DFT results

BaAu2SiSe3S (space group P1) | r2SCAN+rVV10 | m_e* at 9° from a: 0.22 m_e | electron m* at 8° relative to [01−1]: 0.29 m_e | electron m* at 4° relative to [1−1−1]: 0.40 m_e
K2CmF7 (space group C2/c) | r²SCAN | total magnetization: 5 μB per formula unit | magnetization: 0.39 T